Computed values

intermetallic La3Ir2PtZn3 (space group P-62m, no. 189); r²SCAN; imaginary dielectric function ε_2 (interband only) at 3 eV 14; imaginary dielectric function ε_2 (interband only) at 5 eV 8.2